Calculated properties

r2SCAN+rVV10 run on HfO₂ in the tetragonal P42/nmc phase with 3.12% magnesium and 3.12% molybdenum substitution on the cation sublattice, σ = 0, single SQS configuration, Hf₃₀MgMoO₆₄ (remark: the cell is held, and may deform if free) finished: mean BEC of Mg = 2.32 e, mean BEC of Hf = 5.27 e, mean BEC of Mo = 5.76 e, mean BEC of O = -2.60 e